Computed values

[r²SCAN+rVV10] Ba5P2O2 [Fmmm, no. 69] (remark: without LO-TO splitting): maximum zone-center phonon frequency (no LO-TO splitting) = 388 cm⁻¹